Simulation summary

a-SiO$_2$ (4.1 OH/nm²), intact adsorbed MgCp2, surface concentration Γ = 0.69 nm⁻² by r²SCAN on r²SCAN+rVV10 geometries (remark: one small patch, and a learned potential made the glass; the surface is metastable, as it has a lower form; partly dissociated, with a bond stretched by over 18%) -> ΔE$_{vac}$ (adsorbate-covered minus adsorbate-free surface) 0.32 eV